formula & symmetry & case & experiment & method & remark & γ$_{surf}$ [J/m²] \\
\hline
InBPSb & P3m1 & (11$\bar{2}$0)-oriented surface, 3.9 Å thick film & - & WC & doubtful: it includes the strain energy of another functional's geometry & 0.54 \\
EuS & Fm$\bar{3}$m & (110)-oriented surface, 12.1 Å thick film & - & MACE-MPA-0 (machine-learned potential) & - & 0.85 \\
Sr$_{2}$Cs$_{5}$Sb$_{3}$ & I4/mmm & (100)-oriented surface, 8.8 Å thick film & - & DFT (PBEsol) & - & 0.30 \\
ordered PbS$_{0.5}$Se$_{0.5}$ & R$\bar{3}$m & (11$\bar{2}$0)-oriented surface, 6.4 Å thick film & - & r2SCAN meta-GGA & doubtful: it includes the strain energy of another functional's geometry & 0.62 \\
chalcopyrite ZnGeAs$_{2}$ & I$\bar{4}$2d & (110)-oriented surface, 4.1 Å thick film & - & optB86b-vdW & doubtful: it includes the strain energy of another functional's geometry & 0.64 \\
SnO$_{2}$ & P3$_{2}$21 & (0001)-oriented surface, 6.4 Å thick film & - & DFT-LDA & - & 1.28 \\
AlCo$_{2}$Si$_{2}$ & P$\bar{3}$m1 & (0001)-oriented surface, 4.6 Å thick film & - & DFT (PBE) & - & 1.52 \\
ScInO$_{3}$ & C2/m & (100)-oriented surface, 11.5 Å thick film & - & CHGNet 0.3.0+D3(BJ) (machine-learned potential) & - & 0.94 \\
ordered GaP$_{0.5}$Sb$_{0.5}$ & P3m1 & (11$\bar{2}$0)-oriented surface, 4.1 Å thick film & - & DFT (PBEsol) & doubtful: it includes the strain energy of another functional's geometry & 0.44 \\
ordered NiGe$_{0.5}$Si$_{0.5}$ & Pmn2$_{1}$ & (010)-oriented surface, 15.7 Å thick film & - & DFT (PBEsol) & - & 1.96 \\
Li$_{3}$PS$_{4}$ & I$\bar{4}$2m & (100)-oriented surface, 11.2 Å thick film & - & PET-OMat-S (machine-learned potential) & - & 0.44 \\
B$_{2}$NP & R3m & (11$\bar{2}$0)-oriented surface, 5.8 Å thick film & - & PW91 & doubtful: it includes the strain energy of another functional's geometry & 0.02 \\
hexagonal perovskite MgCsCl$_{3}$ & - & (11$\bar{2}$0)-oriented surface, 7.5 Å thick film & - & DFT (PBEsol) & doubtful: it includes the strain energy of another functional's geometry & 0.17 \\
Bi$_{2}$Ca$_{4}$O & I4/mmm & (100)-oriented surface, 4.7 Å thick film & - & r2SCAN meta-GGA & doubtful: it includes the strain energy of another functional's geometry & 0.75 \\
fluorite-type Ga$_{2}$Au & - & (111)-oriented surface, 14.1 Å thick film & - & PET-OMAD-S (machine-learned potential) & - & 0.65 \\
Pt2Mo-type VNi2 & Immm & (001) surface, 3.8 Å film & - & MEAM (force field) & - & 2.44 \\
Cu$_{5}$Ni & P2/m & (001)-oriented surface, 6.2 Å thick film & - & DFT (PBEsol) & doubtful: it includes the strain energy of another functional's geometry & 1.69 \\
CrPtSb$_{2}$ & P$\bar{3}$m1 & (10$\bar{1}$0)-oriented surface, 7.1 Å thick film & - & MACE-MPA-0 (machine-learned potential) & - & 0.67 \\
Ni$_{3}$Te$_{2}$ & P2$_{1}$/m & (010)-oriented surface, 5.6 Å thick film & - & r2SCAN meta-GGA & doubtful: it includes the strain energy of another functional's geometry & 0.81 \\
Sn$_{4}$Pt & Ccce & (110)-oriented surface, 5.6 Å thick film & - & WC & doubtful: it includes the strain energy of another functional's geometry & 0.64 \\
Au$_{2}$Ti & I4/mmm & (001)-oriented surface, 8.5 Å thick film & - & AM05 & doubtful: it includes the strain energy of another functional's geometry & 2.07 \\
YSc2N3 & P-3m1 & (10-10) surface, 5.6 Å film & - & DFT (PBEsol) & - & 3.14 \\
Ag2Ni3Sn2 & Cm & (010) surface, 8.0 Å film & - & r²SCAN+rVV10 & doubtful: it includes the strain energy of another functional's geometry & 1.36 \\
theta-Al$_{2}$O$_{3}$ & C2/m & (100)-oriented surface, 22.9 Å thick film & Al2O3 (phase not stated): mean surface energy 0.905 J/m² (polycrystal) & rigid-ion Morse (force field) & - & 1.73 \\
4H-Ag & P63/mmc & (0001) surface, 7.0 Å film & Ag (Fm-3m): mean surface energy 1.13 J/m² & SCC-DFTB (tight binding) & - & 1.10 \\
Ga$_{2}$Nb$_{3}$ & P4/mbm & (100)-oriented surface, 10.4 Å thick film & - & PET-OMat-S (machine-learned potential) & - & 2.41 \\
ordered Cd$_{0.5}$Zn$_{0.5}$S & P3m1 & (11$\bar{2}$0)-oriented surface, 7.9 Å thick film & - & DFT (PBE) & doubtful: it includes the strain energy of another functional's geometry & 0.28 \\
Te & Pm$\bar{3}$m & (001)-oriented surface, 12.8 Å thick film & - & PET-OMat-S (machine-learned potential) & - & 0.05 \\
ordered CdS$_{0.8}$Se$_{0.2}$ & Imm2 & (100)-oriented surface, 8.3 Å thick film & - & PBEsol+D3 & doubtful: it includes the strain energy of another functional's geometry & 0.63 \\
ordered In$_{0.5}$Ga$_{0.5}$Bi & P4$_{2}$/nmc & (001)-oriented surface, 9.9 Å thick film & - & rSCAN & doubtful: it includes the strain energy of another functional's geometry & 0.14 \\
YAlInN3 & P3m1 & (11-20) surface, 4.8 Å film & - & PET-OMAD-S (machine-learned potential) & - & 1.99 \\
Ni$_{2}$LaSi & R$\bar{3}$m & (11$\bar{2}$0)-oriented surface, 8.0 Å thick film & - & MACE-MPA-0 (machine-learned potential) & - & 1.29 \\